{"compound": "SrCaTeSe", "space_group": "R3m, no. 160", "method": "r2SCAN+rVV10", "1D u_rms(Sr) at 0 K [angstrom]": 0.044, "1D u_rms(Ca) at 0 K [angstrom]": 0.054, "1D u_rms(Te) at 0 K [angstrom]": 0.040, "1D u_rms(Se) at 0 K [angstrom]": 0.045}
{"compound": "Ba₃MnSn₂O₉", "space_group": "P-3m1, no. 164", "method": "r2SCAN+U", "1D u_rms(Ba) at 0 K [angstrom]": 0.033, "1D u_rms(Mn) at 0 K [angstrom]": 0.035, "1D u_rms(Sn) at 0 K [angstrom]": 0.028, "1D u_rms(O) at 0 K [angstrom]": 0.058}
{"compound": "CuIn4AlSe8", "space_group": "P-42m", "method": "r2SCAN+rVV10", "1D u_rms(Cu) at 0 K [angstrom]": 0.058, "1D u_rms(In) at 0 K [angstrom]": 0.042, "1D u_rms(Al) at 0 K [angstrom]": 0.054, "1D u_rms(Se) at 0 K [angstrom]": 0.046}
{"compound": "Ru₇IrO₁₆", "space_group": "Immm, no. 71", "method": "r2SCAN meta-GGA", "1D u_rms(Ru) at 0 K [angstrom]": 0.028, "1D u_rms(Ir) at 0 K [angstrom]": 0.024, "1D u_rms(O) at 0 K [angstrom]": 0.050}
{"compound": "CoMnAlO₄", "space_group": "P4₁22, no. 91", "method": "r2SCAN+U", "1D u_rms(Co) at 0 K [angstrom]": 0.039, "1D u_rms(Mn) at 0 K [angstrom]": 0.037, "1D u_rms(Al) at 0 K [angstrom]": 0.043, "1D u_rms(O) at 0 K [angstrom]": 0.051}
{"compound": "silver chromate", "space_group": "Fd-3m, no. 227", "method": "r2SCAN meta-GGA", "1D u_rms(Ag) at 0 K [angstrom]": 0.049, "1D u_rms(Cr) at 0 K [angstrom]": 0.044, "1D u_rms(O) at 0 K [angstrom]": 0.069}
{"compound": "post-perovskite NaCoF₃", "method": "r2SCAN+U", "1D u_rms(Na) at 0 K [angstrom]": 0.068, "1D u_rms(Co) at 0 K [angstrom]": 0.042, "1D u_rms(F) at 0 K [angstrom]": 0.062}
{"compound": "Nb₆Co₁₆Si₇ G phase", "method": "r2SCAN meta-GGA", "1D u_rms(Nb) at 0 K [angstrom]": 0.035, "1D u_rms(Co) at 0 K [angstrom]": 0.037, "1D u_rms(Si) at 0 K [angstrom]": 0.044}
{"compound": "NiAs-type chromium antimonide", "method": "r2SCAN meta-GGA", "1D u_rms(Cr) at 0 K [angstrom]": 0.043, "1D u_rms(Sb) at 0 K [angstrom]": 0.036}
{"compound": "1:2 ordered perovskite barium magnesium tantalate", "method": "r2SCAN meta-GGA", "1D u_rms(Ba) at 0 K [angstrom]": 0.035, "1D u_rms(Mg) at 0 K [angstrom]": 0.050, "1D u_rms(Ta) at 0 K [angstrom]": 0.026, "1D u_rms(O) at 0 K [angstrom]": 0.057}
{"compound": "MgPt(BO₃)₂", "space_group": "R-3, no. 148", "method": "r2SCAN meta-GGA", "1D u_rms(Mg) at 0 K [angstrom]": 0.049, "1D u_rms(Pt) at 0 K [angstrom]": 0.024, "1D u_rms(B) at 0 K [angstrom]": 0.049, "1D u_rms(O) at 0 K [angstrom]": 0.051}
{"compound": "rock-salt europium telluride", "space_group": "Fm-3m, no. 225", "method": "r2SCAN+rVV10", "1D u_rms(Eu) at 0 K [angstrom]": 0.039, "1D u_rms(Te) at 0 K [angstrom]": 0.040}
{"compound": "CaZr2TeO8", "space_group": "Cmmm", "method": "r2SCAN meta-GGA", "1D u_rms(Ca) at 0 K [angstrom]": 0.046, "1D u_rms(Zr) at 0 K [angstrom]": 0.034, "1D u_rms(Te) at 0 K [angstrom]": 0.027, "1D u_rms(O) at 0 K [angstrom]": 0.057}
{"compound": "magnesium oxide", "space_group": "R-3m, no. 166", "method": "r2SCAN meta-GGA", "1D u_rms(Mg) at 0 K [angstrom]": 0.047, "1D u_rms(O) at 0 K [angstrom]": 0.051}
{"compound": "chalcopyrite zinc germanium arsenide", "method": "r2SCAN meta-GGA", "1D u_rms(Zn) at 0 K [angstrom]": 0.047, "1D u_rms(Ge) at 0 K [angstrom]": 0.041, "1D u_rms(As) at 0 K [angstrom]": 0.041}
{"compound": "manganese gallium selenide", "space_group": "I-42m, no. 121", "method": "r2SCAN meta-GGA", "1D u_rms(Mn) at 0 K [angstrom]": 0.051, "1D u_rms(Ga) at 0 K [angstrom]": 0.045, "1D u_rms(Se) at 0 K [angstrom]": 0.044}